Computed values

compound  case  method  remark  difference in gas-referenced transition-state energy between the covered and clean surfaces (covered − clean) [eV]
reaction Ru(Me-amd)2(CO)2* → Ru(CH3NC(CH3)NCH2)(Me-amd)(CO)2* + H* on Ru(0001) precovered with 1.3 Me-amd per nm²  1.59 nm² cell, Me-amd: N,N'-dimethylacetamidinate  rev-vdW-DF2  this method missed its lab check on clean surfaces' barriers; the search may have missed a lower arrangement of the layer; the clean surface was searched harder than the layer  0.48
CH3OH* → CH3O* + H* on Ir(111) with 1.9 hfac ligands per nm² preadsorbed  1.61 nm² cell, hfac: hexafluoroacetylacetonate  r2SCAN+rVV10//rev-vdW-DF2  the same calculation in rev-vdW-DF2 missed its lab check on clean surfaces' barriers; the barrier may be too high, as the path starts above the reactants' lowest state; the clean surface's cell may differ in width  0.02